Na2Ni3RuO8 [C2/m] | r2SCAN+U | formation energy: -1.2 eV atom⁻¹
K2LiNbO4 [I-4] | r2SCAN | formation energy: -2.4 eV atom⁻¹
CsAl2I7 [Fdd2] | PBE | formation energy: -0.9 eV atom⁻¹
RbF3 [R-3m] | B3LYP | formation energy: -1.4 eV atom⁻¹
ScFeCo2B2 [Cmmm] | PBE | formation energy: -0.5 eV atom⁻¹
LuMg3 [P-4m2] | r2SCAN | formation energy: 0.0 eV atom⁻¹
HfIr2B2 [Cc] | r2SCAN | formation energy: -0.8 eV atom⁻¹
LaAlS3 [Cmcm], no spin | PBE | formation energy: -1.6 eV atom⁻¹
Li3RuO4 [P4122] | r2SCAN | formation energy: -1.8 eV atom⁻¹
TlAgTe2 [I-42d] | r2SCAN | formation energy: -0.2 eV atom⁻¹; vs experiment: TlAgTe2 (phase not stated): formation enthalpy -62.1 kJ/mol (298 K, EMF)
lithium magnesium germanate [Pc] | r2SCAN | formation energy: -2.4 eV atom⁻¹
Ra3Fe4MoO12 [C2] | r2SCAN+U | formation energy: -2.2 eV atom⁻¹
NaLiIn2Po4 [I-4] | r2SCAN+rVV10 | formation energy: -0.5 eV atom⁻¹
TlVHBr2 [Pmn21] | r2SCAN+U+rVV10 | formation energy: -0.7 eV atom⁻¹
Nb4Co5Sb5 [I-4] | PBE | formation energy: -0.4 eV atom⁻¹
CaY2H4 [P-3m1] | r2SCAN | formation energy: -0.6 eV atom⁻¹